{"formula": "AcGaIO₆", "sg": "P312, No. 149", "xc": "HSE", "maximum absolute local magnetic moment on O (atomic-sphere integration) [μB]": 0.13, "maximum absolute local magnetic moment on I (atomic-sphere integration) [μB]": 0.11}
{"formula": "Zr₂IrAu", "sg": "P4/mmm, No. 123", "xc": "r²SCAN", "mean atoms-in-molecules (AIM) charge on Zr [e]": 1.53, "mean atoms-in-molecules (AIM) charge on Ir [e]": -1.74, "mean atoms-in-molecules (AIM) charge on Au [e]": -1.32}
{"formula": "GaTa(PO₄)₂(SO₄)", "sg": "Cc, No. 9", "xc": "r²SCAN", "electric field gradient Vzz at Ga [×10²¹ V/m²]": 8.11, "EFG asymmetry (Ga)": 0.04, "absolute value of the nuclear quadrupole coupling constant of gallium [MHz]": 33.5, "maximum gallium nuclear quadrupole resonance (NQR) frequency [MHz]": 16.8, "electric field gradient Vzz at Ta [×10²¹ V/m²]": -15.0, "EFG asymmetry (Ta)": 0.59}
{"formula": "Ba₃Mg₇Al₂", "sg": "R-3m, No. 166", "xc": "r²SCAN", "average volume per atom [Å3/atom]": 30}
{"formula": "Zr₆FeAu₂", "sg": "P-62m, No. 189", "xc": "r²SCAN", "magnitude of the spin contribution to the iron magnetic moment in the presence of SOC [μB]": 0.86, "net spin magnetic moment including spin–orbit interaction [μB per formula unit]": 0.03}
{"formula": "BaYF₅", "sg": "P2₁/m, No. 11", "xc": "r²SCAN", "average volume of barium atoms by Bader partitioning [Å³]": 23.3, "average volume of yttrium atoms by Bader partitioning [Å³]": 12.3, "average volume of fluorine atoms by Bader partitioning [Å³]": 15.6}
{"formula": "C₁₂H₁₈Mn₃N₄O₁₈", "sg": "P-1, No. 2", "xc": "r2SCAN+U+rVV10", "elastic constant C24 [GPa]": 3.4, "elastic constant C25 [GPa]": -2.3, "elastic constant C26 [GPa]": 15.0, "elastic constant C34 [GPa]": -1.8, "elastic constant C35 [GPa]": -15.4, "elastic constant C36 [GPa]": 1.9}
{"formula": "FrCeCdTe₃", "sg": "Cmcm, No. 63", "xc": "r2SCAN+rVV10", "hull distance [meV atom⁻¹]": 0.0, "crystallographic density Dx [g/cm^3]": 5.99, "energy of formation including the spin-orbit interaction [eV per atom]": -1.296}
{"formula": "Ca₂Zn₁₆Al", "sg": "R3m, No. 160", "xc": "r²SCAN", "electric field gradient Vzz at Al [×10²¹ V/m²]": -1.79, "EFG asymmetry (Al)": 0.00, "absolute value of the nuclear quadrupole coupling constant of aluminum [MHz]": 6.35, "maximum aluminum nuclear quadrupole resonance (NQR) frequency [MHz]": 1.91}
{"formula": "BaPtGeSi₂", "sg": "I4mm, No. 107", "xc": "r²SCAN", "average volume per atom [Å3/atom]": 20}
{"formula": "BaCuTeF", "sg": "P4/nmm, No. 129", "xc": "r2SCAN + SOC", "spin-orbit-induced spin splitting in the valence band [meV]": 0.00, "coefficient α of the SOC-induced valence-band spin splitting [eV Å]": 0.00, "spin splitting of the conduction band [meV]": 0.00, "conduction band spin splitting parameter αc [eV Å]": 0.00}
{"formula": "AgZn₇Ga₄", "sg": "P-3m1, No. 164", "xc": "r²SCAN", "formation energy per atom [eV per atom]": 0.1}